First-principles data

r2SCAN predicts that a Zn atom (bonded to 3 O and 1 H; to 4 O without the defect; 1.94 Å from the defect) at an O vacancy holding one H (charge +1; as H on metal; the missing O was bonded to 1 Ga and 2 Zn; nearest metals Ga at 1.8 Å, Zn at 2.1 Å, Zn at 2.8 Å, In at 3.1 Å and Ga at 3.7 Å) in reduced-density amorphous InGaZnO₄ (ρ = 4.75 g cm⁻³) (remark: not checked against measurements; a learned potential made the glass; without the cell's charged background, about 0.2 eV higher per unit of positive charge; with the core hole its sign may differ) has an initial-state Zn 1s core-level binding energy shift relative to the Zn average in the defect-free film of 0.85 eV and a change in the atom's initial-state Zn 1s binding energy on introducing the defect of 1.01 eV.